An O atom (bonded to 2 In and 2 Zn; 3.20 Å from the defect) at an O vacancy (charge +2; the missing O was bonded to 2 In and 1 Zn; nearest metals In at 2.0 Å, In at 2.1 Å, Zn at 2.3 Å, Ga at 3.1 Å and Zn at 3.2 Å) in amorphous InGaZnO4 of low density (5.24 g/cm³) was studied in LAK on r2SCAN geometries (remark: such values missed their lab check; a learned potential made the glass; includes a lasting rearrangement of the glass; the sign means little, as η is near 1), where its ¹⁷O quadrupolar coupling constant C_Q equals -1.60 MHz.